We ran DFT (r2SCAN) on an O atom (bonded to 3 In; 2.70 Å from the defect) at an O vacancy holding one H (charge +1; as H on metal; the missing O was bonded to 2 In and 1 Ga; nearest metals In at 2.0 Å, Ga at 2.0 Å, In at 2.1 Å, Ga at 3.0 Å and In at 3.5 Å) in amorphous InGaZnO4 of low density (5.24 g/cm³) (remark: such values missed their lab check; a learned potential made the glass) and found that its ¹⁷O quadrupole coupling C_Q (eQV_zz/h) is 5.93 MHz and its asymmetry parameter η of the electric field gradient tensor is 0.48.